Simulation summary

With r2SCAN, we obtain for the N interstitial in NbNi<sub>5</sub>Cu<sub>2</sub> (I4/mmm) a binding energy of one added N atom of -0.14 eV, a volume that one added N atom takes up of 8.8 Å³ and a change of the cell's net moment with one N atom added of 0.00 μB.
With r2SCAN, we obtain for Zr<sub>36</sub>Ge<sub>17</sub>SbN<sub>18</sub> (P-6m2) a theoretical band gap of 0.0 eV.
With r2SCAN, we obtain for Ca<sub>2</sub>ZnN<sub>2</sub> (I4/mmm) a density of 3.62 g/cm³, an energy above competing phases of -118 meV/atom and a cohesive energy of 3.91 eV/atom.
Calculations on Hf<sub>3</sub>Se<sub>2</sub> (I4/mmm) with r2SCAN+rVV10 yield a formation energy of -1.1 eV/atom.